First-principles data

When electrons in Ba5Hf4S13 (I4/mmm) is calculated with r2SCAN+SOC (remark: The undoped crystal's own electrons and holes change the coefficient by 10 μV/K or more up to 10¹⁸ per cm³ at 900 K, and the second set's often at heavier doping and lower temperature too. Those values hang on the gap, and on giving electrons and holes the same relaxation time. r2SCAN usually makes a gap too narrow. HSE06 gives these bands a gap of 1.37 eV), the Seebeck coefficient S at T = 600 K and doping concentration 1e+18 cm⁻³ is -486 μV K⁻¹, the Seebeck coefficient S at T = 600 K and doping concentration 1e+19 cm⁻³ is -289 μV K⁻¹ and the Seebeck coefficient S at T = 600 K and doping concentration 1e+20 cm⁻³ is -109 μV K⁻¹. We ran r2SCAN+SOC on p-type transport in Ga₂TeS₂ (I4₁md) and found that its Seebeck coefficient S at T = 600 K and doping concentration 1e+18 cm⁻³ is 744 μV K⁻¹, its Seebeck coefficient S at T = 600 K and doping concentration 1e+19 cm⁻³ is 546 μV K⁻¹, its Seebeck coefficient S at T = 600 K and doping concentration 1e+20 cm⁻³ is 352 μV K⁻¹ and its Seebeck coefficient S at T = 600 K and doping concentration 1e+21 cm⁻³ is 170 μV K⁻¹. We ran HSE06+SOC on holes in beta-Ga2O3 (C2/m) and found that its Seebeck coefficient S at T = 600 K and doping concentration 1e+18 cm⁻³ is 813 μV K⁻¹, its Seebeck coefficient S at T = 600 K and doping concentration 1e+19 cm⁻³ is 615 μV K⁻¹, its Seebeck coefficient S at T = 600 K and doping concentration 1e+20 cm⁻³ is 416 μV K⁻¹ and its Seebeck coefficient S at T = 600 K and doping concentration 1e+21 cm⁻³ is 219 μV K⁻¹. When conduction electrons in AlAgSiO₄ (I-4) is calculated with r2SCAN+SOC, the Seebeck coefficient S at T = 600 K and doping concentration 1e+18 cm⁻³ is -486 μV K⁻¹, the Seebeck coefficient S at T = 600 K and doping concentration 1e+19 cm⁻³ is -290 μV K⁻¹ and the Seebeck coefficient S at T = 600 K and doping concentration 1e+20 cm⁻³ is -118 μV K⁻¹. We ran r2SCAN+SOC on electrons in ilmenite CdTiO3 (R-3) and found that its Seebeck coefficient S at T = 600 K and doping concentration 1e+18 cm⁻³ is -784 μV K⁻¹, its Seebeck coefficient S at T = 600 K and doping concentration 1e+19 cm⁻³ is -585 μV K⁻¹, its Seebeck coefficient S at T = 600 K and doping concentration 1e+20 cm⁻³ is -387 μV K⁻¹ and its Seebeck coefficient S at T = 600 K and doping concentration 1e+21 cm⁻³ is -188 μV K⁻¹. We ran r2SCAN+SOC on holes in Sr2ZnF6 (Cmce) (remark: The holes are so heavy that they may hop rather than move in bands, which the calculation assumes) and found that its Seebeck coefficient S at T = 600 K and doping concentration 1e+18 cm⁻³ is 845 μV K⁻¹, its Seebeck coefficient S at T = 600 K and doping concentration 1e+19 cm⁻³ is 647 μV K⁻¹, its Seebeck coefficient S at T = 600 K and doping concentration 1e+20 cm⁻³ is 448 μV K⁻¹ and its Seebeck coefficient S at T = 600 K and doping concentration 1e+21 cm⁻³ is 247 μV K⁻¹. We ran r2SCAN+SOC on p-type transport in TiHfO₄ (P-1) and found that its Seebeck coefficient S at T = 600 K and doping concentration 1e+18 cm⁻³ is 798 μV K⁻¹, its Seebeck coefficient S at T = 600 K and doping concentration 1e+19 cm⁻³ is 600 μV K⁻¹, its Seebeck coefficient S at T = 600 K and doping concentration 1e+20 cm⁻³ is 403 μV K⁻¹ and its Seebeck coefficient S at T = 600 K and doping concentration 1e+21 cm⁻³ is 220 μV K⁻¹. We ran r2SCAN+SOC on p-type transport in ZnMgO₂ (P3m1) and found that its Seebeck coefficient S at T = 600 K and doping concentration 1e+18 cm⁻³ is 829 μV K⁻¹, its Seebeck coefficient S at T = 600 K and doping concentration 1e+19 cm⁻³ is 631 μV K⁻¹, its Seebeck coefficient S at T = 600 K and doping concentration 1e+20 cm⁻³ is 433 μV K⁻¹ and its Seebeck coefficient S at T = 600 K and doping concentration 1e+21 cm⁻³ is 244 μV K⁻¹. We ran r2SCAN+SOC on electrons in CsCl-type RuSi (Pm-3m) (remark: The undoped crystal's own electrons and holes change the coefficient by 10 μV/K or more up to 10²¹ per cm³ at 300 K, up to 10²¹ at 600 K and up to 10²¹ at 900 K, and the second set's often at heavier doping and lower temperature too. Those values hang on the overlap, and on giving electrons and holes the same relaxation time. HSE06 gives these bands no gap) and found that its Seebeck coefficient S at T = 600 K and doping concentration 1e+18 cm⁻³ is -11 μV K⁻¹, its Seebeck coefficient S at T = 600 K and doping concentration 1e+19 cm⁻³ is -11 μV K⁻¹, its Seebeck coefficient S at T = 600 K and doping concentration 1e+20 cm⁻³ is -11 μV K⁻¹ and its Seebeck coefficient S at T = 600 K and doping concentration 1e+21 cm⁻³ is -9 μV K⁻¹. We ran HSE06+SOC on conduction electrons in Bi₃SeS₃ (P2₁/m) and found that its Seebeck coefficient S at T = 600 K and doping concentration 1e+18 cm⁻³ is -5 μV K⁻¹, its Seebeck coefficient S at T = 600 K and doping concentration 1e+19 cm⁻³ is -4 μV K⁻¹, its Seebeck coefficient S at T = 600 K and doping concentration 1e+20 cm⁻³ is -4 μV K⁻¹ and its Seebeck coefficient S at T = 600 K and doping concentration 1e+21 cm⁻³ is 1 μV K⁻¹. When conduction electrons in Rb₂SiAs₂ (Ibam) is calculated with r2SCAN+SOC, the Seebeck coefficient S at T = 600 K and doping concentration 1e+18 cm⁻³ is -668 μV K⁻¹, the Seebeck coefficient S at T = 600 K and doping concentration 1e+19 cm⁻³ is -470 μV K⁻¹, the Seebeck coefficient S at T = 600 K and doping concentration 1e+20 cm⁻³ is -280 μV K⁻¹ and the Seebeck coefficient S at T = 600 K and doping concentration 1e+21 cm⁻³ is -122 μV K⁻¹. When p-type transport in β-TaLi₃O₄ is calculated with HSE06+SOC, the Seebeck coefficient S at T = 600 K and doping concentration 1e+18 cm⁻³ is 838 μV K⁻¹, the Seebeck coefficient S at T = 600 K and doping concentration 1e+19 cm⁻³ is 639 μV K⁻¹, the Seebeck coefficient S at T = 600 K and doping concentration 1e+20 cm⁻³ is 442 μV K⁻¹ and the Seebeck coefficient S at T = 600 K and doping concentration 1e+21 cm⁻³ is 249 μV K⁻¹. When p-type transport in Sn₂CdMgAs₄ (I-4) is calculated with r2SCAN+SOC (remark: The undoped crystal's own electrons and holes change the coefficient by 10 μV/K or more up to 10¹⁸ per cm³ at 600 K and up to 10¹⁹ at 900 K, and the second set's often at heavier doping and lower temperature too. Those values, of which some even have their sign reversed, hang on the gap, and on giving electrons and holes the same relaxation time. r2SCAN usually makes a gap too narrow. HSE06 gives these bands a gap of 0.80 eV), the Seebeck coefficient S at T = 600 K and doping concentration 1e+18 cm⁻³ is 550 μV K⁻¹, the Seebeck coefficient S at T = 600 K and doping concentration 1e+19 cm⁻³ is 387 μV K⁻¹, the Seebeck coefficient S at T = 600 K and doping concentration 1e+20 cm⁻³ is 210 μV K⁻¹ and the Seebeck coefficient S at T = 600 K and doping concentration 1e+21 cm⁻³ is 88 μV K⁻¹. When p-type transport in As₂Se₂S (C2/m) is calculated with HSE06+SOC, the Seebeck coefficient S at T = 600 K and doping concentration 1e+18 cm⁻³ is 634 μV K⁻¹, the Seebeck coefficient S at T = 600 K and doping concentration 1e+19 cm⁻³ is 436 μV K⁻¹, the Seebeck coefficient S at T = 600 K and doping concentration 1e+20 cm⁻³ is 247 μV K⁻¹ and the Seebeck coefficient S at T = 600 K and doping concentration 1e+21 cm⁻³ is 90 μV K⁻¹. When conduction electrons in MoNb₂O₈ (P1) is calculated with r2SCAN+SOC, the Seebeck coefficient S at T = 600 K and doping concentration 1e+18 cm⁻³ is -640 μV K⁻¹, the Seebeck coefficient S at T = 600 K and doping concentration 1e+19 cm⁻³ is -443 μV K⁻¹, the Seebeck coefficient S at T = 600 K and doping concentration 1e+20 cm⁻³ is -253 μV K⁻¹ and the Seebeck coefficient S at T = 600 K and doping concentration 1e+21 cm⁻³ is -122 μV K⁻¹. We ran HSE06 on p-type transport in Er₂O₂S (P-3m1) and found that its Seebeck coefficient S at T = 600 K and doping concentration 1e+18 cm⁻³ is 687 μV K⁻¹, its Seebeck coefficient S at T = 600 K and doping concentration 1e+19 cm⁻³ is 488 μV K⁻¹, its Seebeck coefficient S at T = 600 K and doping concentration 1e+20 cm⁻³ is 291 μV K⁻¹ and its Seebeck coefficient S at T = 600 K and doping concentration 1e+21 cm⁻³ is 104 μV K⁻¹.